Calculated properties

## parallel bilayer of GaSe-type AlS on PtS2 in AbC CaaC stacking, stacking listed bottom to top, anions in uppercase, layers strained to a common in-plane lattice constant
optB86b-vdW results
remark: not checked against measurements
energy relative to AbC AbbA stacking: 73.90 meV per unit cell
interlayer spacing between the facing atomic planes: 3.668 Å
electrostatic potential step (vacuum above minus below): 82.2 mV

## parallel bilayer of GaSe-type InS on SnSe2 in AbC CaaC stacking, stacking listed bottom to top, anions in uppercase, layers strained to a common in-plane lattice constant
rev-vdW-DF2 results
remark: not checked against measurements; sensitive to the choice of valence shells
energy relative to AbC AbbA stacking: 88.30 meV per unit cell
interlayer spacing between the facing atomic planes: 3.723 Å

## bilayer of GaSe-type Ga2SSe (S-Ga-Ga-Se from the bottom) on SnS2 midway between AbC AbbA and AbC BccB stacking, stacking listed bottom to top, anions in uppercase, layers strained to a common in-plane lattice constant
rev-vdW-DF2 results
remark: not checked against measurements; sensitive to the choice of valence shells
energy relative to AbC AbbA stacking: 18.52 meV per unit cell
interlayer spacing between the facing atomic planes: 3.154 Å

## bilayer of GaSe-type Ga2SSe (S-Ga-Ga-Se from the bottom) on HfS2 with its upper layer shifted 7/12 of the cell's long diagonal from AbC CaaC stacking, stacking letters from the bottom up, uppercase anions and lowercase cations, common strained lattice, AbC AbbA at a shift of 1/3
r²SCAN+rVV10 results
remark: not checked against measurements
energy relative to AbC AbbA stacking: 15.80 meV per unit cell
interlayer spacing between the facing atomic planes: 3.209 Å
electrostatic potential step (vacuum above minus below): 228.8 mV

## bilayer of GaSe-type Ga2SeTe (Se-Ga-Ga-Te from the bottom) on ZrSe2 in AbC CaaC stacking, stacking listed bottom to top, anions in uppercase, layers strained to a common in-plane lattice constant
optB86b-vdW results
remark: not checked against measurements; rough, as the gap is nearly or fully closed; sensitive to the choice of valence shells
energy relative to AbC AbbA stacking: 88.64 meV per unit cell
interlayer spacing between the facing atomic planes: 3.717 Å

## bilayer of GaSe-type GaInS2 (S-Ga-In-S from the bottom) on ZrS2 with its upper layer shifted 1/6 of the cell's long diagonal from AbC CaaC stacking, stacking letters from the bottom up, uppercase anions and lowercase cations, common strained lattice, AbC AbbA at a shift of 1/3
r²SCAN+rVV10 results
remark: not checked against measurements
energy relative to AbC AbbA stacking: 47.84 meV per unit cell
interlayer spacing between the facing atomic planes: 3.417 Å
electrostatic potential step (vacuum above minus below): -328.8 mV

## bilayer of GaSe-type GaInS2 (S-In-Ga-S from the bottom) on PtSe2 midway between AbC AbbA and AbC BccB stacking, stacking listed bottom to top, anions in uppercase, layers strained to a common in-plane lattice constant
optB86b-vdW results
remark: not checked against measurements; sensitive to the choice of valence shells
energy relative to AbC AbbA stacking: 19.70 meV per unit cell
interlayer spacing between the facing atomic planes: 3.108 Å

## bilayer of GaSe-type GaInSe2 (Se-In-Ga-Se from the bottom) on SnSe2 with its upper layer shifted 7/12 of the cell's long diagonal from AbC CaaC stacking, stacking letters from the bottom up, uppercase anions and lowercase cations, common strained lattice, AbC AbbA at a shift of 1/3
r²SCAN+rVV10 results
remark: not checked against measurements
energy relative to AbC AbbA stacking: 9.50 meV per unit cell
interlayer spacing between the facing atomic planes: 3.243 Å
electrostatic potential step (vacuum above minus below): 311.7 mV

## a bilayer of GaSe-type Ga2SSe (S-Ga-Ga-Se from the bottom) on PtSe2 in AbC BccB stacking, sites lettered from the bottom, anions in capitals, strained to a common lattice
optB86b-vdW results
remark: not checked against measurements; sensitive to the choice of valence shells
energy relative to AbC AbbA stacking: 8.86 meV per unit cell
interlayer spacing between the facing atomic planes: 3.123 Å